Crystal & Space group & Method & Mean distance from the Cu site to its 4 nearest neighbours [Å] \\
\hline
Cs1 Cu1 H4 O5 S1 & Cm & GGA-PBE & 2.141 \\
CuIn5Te8 & C2 & GGA-PBEsol & 2.565 \\
Cd1 Cu2 O4 Zn1 & Cm & GGA-PBE & 1.990 \\
Cu1 O2 Sn1 & Pm & PBE+D3(BJ) & 2.073 \\